Simulation summary

formula & system & theory & remark & result \\
\hline
BCl3 on θ = 0.25 ML O (hcp hollows, 2×2) on Ru(0001) & non-dissociative adsorption, θ = 0.99 nm⁻² & r2SCAN+rVV10 & at best metastable, as a reacted form is lower in r2SCAN+rVV10 & Q_Bader(adsorbate), net -0.40 e; ΔWF on adsorption 0.14 eV \\
monoclinic HfO2(010) between Mo(110) electrodes & Mo atom (bonded to 1 O at 2.32 Å, 8 Mo at 2.57 to 3.19 Å and 1 Hf at 3.46 Å; in the electrode's outer plane) in a stack & PBEsol ΔSCF on r2SCAN geometries & atoms' shifts narrowly missed their lab check; one small model of the interface & Mo 3d5/2 core-electron binding energy (CEBE) from the Fermi level, with one-line calibration to experiment 228.04 eV; Mo 3d BE shift vs. the electrode-interior average -0.14 eV; initial-state Mo 3d CLS (vs. electrode interior average) -0.01 eV; final-state (screening) contribution to the Mo 3d binding-energy shift, referenced to the electrode-interior average -0.13 eV \\
oxygen vacancy in low-density amorphous InGaZnO4 (5.24 g/cm³) & E_F at CBM, ½O2 as reference state, 168-atom structure no. 2 & HSE06 (relaxed in HSE06) & a learned potential made the glass; not checked against measurements & E_form,min + E_mig (long-range), charge +2 3.87 eV \\
OH-terminated a-SiO2, 4.1 OH/nm² & etch step (*O)SiF3 + HCl(g) → *OH + SiClF3(g) (HCl breaking the last Si-O back bond; once the site has reacted with 2 HF), initial bond lengths at one Si site: Si–F 1.56, 1.57, 1.57 Å, Si–O 1.60 Å, cell area 1.45 nm² & HSE06-D3(BJ)//r2SCAN+rVV10 & r2SCAN+rVV10 missed its lab check on barriers; one patch of a glass that a learned potential made; one site of one small amorphous model; the surface is metastable, as it has a lower form & activation barrier relative to the adsorbed state 1.34 eV; transition-state energy vs. reactants at infinite separation 0.93 eV; backward barrier from the adsorbed product state 0.85 eV \\